Computed values

alpha-gallia [R-3c, no. 167], Li_Ga center, atoms exchanged with reservoirs of the pure elements by rev-vdW-DF2 with HSE06 band edges (remark: not checked against measurements) => formation energy with Fermi level in mid gap 2.27 eV, most stable charge with Fermi level in mid gap -2 e